Within r²SCAN+D3(BJ), AlIn4P5 [Imm2, no. 44] is found to have a mean electron mass of 0.12 m_e. Within DFT-PBEsol, Cs3AuI2 [I4/mmm] is found to have a mean electron mass of 0.54 m_e. AuCs2Sb [Cmcm, no. 63] was studied in LAK, where its mean electron mass equals 0.63 m_e. Within PBEsol+D3(BJ), CsLiTe [P4/nmm] is found to have a mean electron mass of 0.57 m_e. Within optPBE-vdW, Ca4Cs4SbPAs2 [I4mm, no. 107] is found to have a mean electron mass of 0.23 m_e. Cd3HgSe2Te2 [Cmm2, no. 35] was studied in GLLB-SC, where its mean electron mass equals 0.05 m_e. GeSn2Te2Se [C2] was studied in DFT-HSE06, where its mean electron mass equals 0.15 m_e. W4Se5Te3 [P3m1] was studied in r²SCAN+rVV10+SOC, where its mean electron mass equals 0.54 m_e. CdAuKS2 [P2/c, no. 13] was studied in DFT-PBEsol, where its mean electron mass equals 0.40 m_e. Within DFT-PBEsol, Cd6SeS3Te2 [C2, no. 5] is found to have a mean electron mass of 0.06 m_e. Within DFT (LDA), BaCsCO3F [P-6m2, no. 187] is found to have a mean electron mass of 0.52 m_e. InAl3Zn2O8 [R-3m, no. 166] was studied in DFT-r2SCAN, where its mean electron mass equals 0.33 m_e. Within optB88-vdW, Al2GaInSb3As [Cm, no. 8] is found to have a mean electron mass of 0.04 m_e. Ga2GeSe [I-42d, no. 122] was studied in HISS, where its mean electron mass equals 0.08 m_e. GaYLi2Te4 [I-4, no. 82] was studied in DFT-r2SCAN, where its mean electron mass equals 0.59 m_e. Within rev-vdW-DF2, Pb5S2Se3 [R3m, no. 160] (remark: doubtful: it relaxed to a cell whose proportions differ from the given one's by over 8%) is found to have a mean electron mass of 0.41 m_e. Within DFT (LDA), Ag2PbSiS2Se2 [Fmm2] is found to have a mean electron mass of 0.34 m_e. Within DFT-PBEsol, LuLiS2 [R-3m, no. 166] is found to have a mean electron mass of 0.40 m_e. Within DFT-r2SCAN, SnInLiTe3Se [P1, no. 1] is found to have a mean electron mass of 0.52 m_e. MgBa4Se5 [R-3m, no. 166] was studied in DFT-HSE06, where its mean electron mass equals 0.43 m_e. Mg2Zn2SeTe3 [R3m, no. 160] was studied in DFT-PBEsol, where its mean electron mass equals 0.12 m_e. Within DFT-r2SCAN, Zn3HgCdS5 [R3m, no. 160] is found to have a mean electron mass of 0.16 m_e. Within DFT-r2SCAN, LuAcO2Se [C2/m, no. 12] is found to have a mean electron mass of 0.47 m_e. AlIn2YN4 [I-4, no. 82] was studied in DFT-r2SCAN, where its mean electron mass equals 0.27 m_e.